SevenNet-0 (machine-learned potential) run on CoPd9Sn2 (P4/mmm) (remark: without LO-TO splitting) finished: highest zone-center phonon = 181 cm⁻¹
r2SCANh run on cyclododecasulfur (sulfur), ε_biax = +1.5% in the (001) plane finished: theoretical band gap = 3.08 eV; vs experiment: unstrained S (Fddd): band gap = 2.65 eV (298 K)
PBEsol run on Ba2OS3Ti (Immm), lattice parameters set to Ba2HfOS3 values finished: bulk modulus = 50 GPa
SOGGA run on FePt2Zn (P4/mmm) finished: magnetic moment = 0.86 μB per atom
SCAN+rVV10 run on C7H6N2 (P2_1), at 0.5 GPa finished: theoretical smallest direct gap = 3.724 eV
r2SCAN run on Ge10PbSn5 (P3m1), ε_biax = +1% in the (0001) plane finished: lattice constant a = 4.301 Å, lattice constant c = 28.07 Å, density = 5.639 g/cm³, mean distance to the nearest neighbour = 2.573 Å, shortest distance from Ge to its first shell of neighbours = 2.445 Å, longest distance from Ge to its first shell of neighbours = 2.756 Å
r2SCAN run on Cu2Mo2Nb3 (R3m), at 4.5 GPa (remark: doubtful: the average over energy may be far from the value at the Fermi level itself, and can even change the other way) finished: density of states within about 0.2 eV of the Fermi level = 1.016 states/eV per atom
rSCAN run on N2NbRuZr (R3m), [0001] axis strained uniaxially by -1% finished: density of states within about 0.2 eV of the Fermi level = 0.560 states/eV per atom